Simulation summary

formula & space group & system & measured & functional & result \\
\hline
intermetallic Co$_{3}$PtPd & R3m & spins ferromagnetic & - & AM05 & net magnetic moment 1.19 μB/atom \\
Au7In2Ga2 & C2/m & at 15 GPa & - & r²SCAN & volume 17.0 Å³/atom \\
niobium cobalt silicide Nb$_{2}$Co$_{4}$Si$_{3}$ & P-3m1 & - & - & LDA & lowest optical phonon at the zone centre (negative if imaginary) -172.6 cm⁻¹ \\
intermetallic Ni$_{3}$Cu & Pmm2 & - & - & r²SCAN & density of states within about 0.2 eV of the Fermi level 0.996 states/eV per atom; mean Fermi velocity 2.738 10⁵ m/s; spin polarisation near the Fermi level -69.78 %; largest spin moment on one atom 0.725 μB; orbital moment of the most magnetic element 0.050 μB \\
C1 N2 O2 Y2 & P-3m1 & - & - & WC & volume 13.6 Å³/atom \\
intermetallic La$_{4}$AgAuGa$_{4}$ & Cm & - & - & PET-OMAD-S (machine-learned potential) & volume 23.9 Å³/atom \\
F4 K1 O2 Os1 Rb1 & Cm & at 4 GPa & - & HSE & longest distance from K to its first shell of neighbours 3.175 Å; change in volume -10.85 % \\
YSc3Sb3Te & Immm & Immm order with 50% unlike pairs & - & GGA-PBEsol & density of states within about 0.4 eV of the Fermi level 0.363 states/eV per atom; energy relative to the Amm2 order 16.07 meV/atom \\
LuZn2 & P6/mmm & - & - & r²SCAN+SOC & formation energy -0.41 eV/atom \\
intermetallic TiMo$_{5}$Al$_{2}$ & P-4m2 & - & - & HSE & bulk modulus 225 GPa \\
NaTlHg2Sb2 & P-3m1 & - & - & GGA-PBEsol & shear modulus (Hill average) 12.13 GPa; Young's modulus (Hill average) 31.55 GPa; elastic constant C11 77.51 GPa; elastic constant C12 45.41 GPa; elastic constant C13 17.02 GPa; elastic constant C33 16.15 GPa \\
Ca2 S1 Sb2 Sr2 & I4/mmm & - & - & PET-OMAD-S (machine-learned potential) & lowest optical phonon at the zone centre (negative if imaginary) 48.81 cm⁻¹ \\
Al3 Ga5 S1 Se7 & P3m1 & at 1 GPa & - & r²SCAN & hole mass (harmonic mean over directions) 0.565 m_e \\
rhodium tin sulfide RhSnS & P2$_{1}$/c & - & - & SCAN & calculated smallest direct gap 0.673 eV \\
Fe5Co6Ga & Cmmm & +2.25% shear strain between [001] and [010] & - & WC & density of states within about 0.4 eV of the Fermi level 0.779 states/eV per atom; spin polarisation near the Fermi level -57.25 %; largest spin moment on one atom 2.740 μB \\
C$_{4}$H$_{5}$PO$_{4}$S & P-1 & - & - & rVV10 & shear modulus (Hill average) 5.18 GPa; Young's modulus (Hill average) 13.52 GPa; Poisson's ratio (Hill average) 0.304 \\
nickel monophosphide & Cmcm & - & - & r²SCAN & density of states within about 0.4 eV of the Fermi level 0.407 states/eV per atom \\
intermetallic AgGa$_{5}$ & I4/mcm & - & - & r²SCAN & formation energy 0.10 eV/atom \\
potassium palladium silver oxide K$_{5}$PdAgO$_{2}$ & P4/mmm & -1% uniaxial strain along [001] & - & GAM & volume 31.0 Å³/atom \\
rhombohedral aluminum carbide & - & +3.38% shear strain between [0001] and [11-20] & - & HSE & calculated smallest direct gap 2.883 eV; hole mass (harmonic mean over directions) 0.700 m_e; energy relative to the unstrained cell 4.736 meV/atom; shear stress 3.930 GPa \\
Cd1 Hg2 Se2 Te3 Zn2 & P1 & P1 order with 54% unlike pairs & - & PET-OMAD-S (machine-learned potential) & energy relative to the Cm order with 54% unlike pairs 0.867 meV/atom \\
CuIn3 & P63/mmc & - & - & LAK & density of states within about 0.2 eV of the Fermi level 0.379 states/eV per atom \\
cerium iridium germanide CeIrGe$_{3}$ & I4mm & - & - & GGA-PBEsol & volume 19.0 Å³/atom \\
neon & Fm-3m & - & Ne (solid): bulk modulus = 1.1 GPa (temperature above 0 K) & PET-OMat-S+D3(BJ) (machine-learned potential) & bulk modulus 15 GPa \\